Ir2Si4Y (Pnma, orthorhombic) was studied in r²SCAN, where its resistivity times mean free path along worst axis equals 90.7 ×10⁻¹⁶ Ω m².
Au11CaSn (C2/m, monoclinic) was studied in r²SCAN, where its resistivity times mean free path along worst axis equals 20.5 ×10⁻¹⁶ Ω m².
Within r²SCAN, CaLa4Mg (P4/mmm, tetragonal) is found to have a resistivity times mean free path along worst axis of 29.8 ×10⁻¹⁶ Ω m².
Within r²SCAN, La2MgAg4Sn3 (P-4m2) is found to have a resistivity times mean free path along worst axis of 32.6 ×10⁻¹⁶ Ω m².
Within r²SCAN, AuSb2P (Cm) is found to have a resistivity times mean free path along worst axis of 17.0 ×10⁻¹⁶ Ω m².
Within r²SCAN, GaNi4Ta (C2/m, monoclinic) is found to have a resistivity times mean free path along worst axis of 22.4 ×10⁻¹⁶ Ω m².
Ir4MgZn8 (I4/mmm, tetragonal) was studied in r²SCAN, where its resistivity times mean free path along worst axis equals 16.4 ×10⁻¹⁶ Ω m².
CScSnTi2 (P4/mmm, tetragonal) was studied in r²SCAN, where its resistivity times mean free path along worst axis equals 31.9 ×10⁻¹⁶ Ω m² and its spin polarisation of current equals -13 %.
AgAu2CaGa (I-4m2, tetragonal) was studied in r²SCAN, where its resistivity times mean free path along worst axis equals 14.1 ×10⁻¹⁶ Ω m².
Within r²SCAN, Pd6VY (P4/mmm, tetragonal) is found to have a resistivity times mean free path along worst axis of 39.1 ×10⁻¹⁶ Ω m².
Au5Sn (R32) was studied in r²SCAN, where its resistivity times mean free path along worst axis equals 15.5 ×10⁻¹⁶ Ω m².
Within r²SCAN+U, AgCl6MgMn (P-31c, trigonal) is found to have a resistivity times mean free path along worst axis of 126 ×10⁻¹⁶ Ω m² and a spin polarisation of current of 100 %.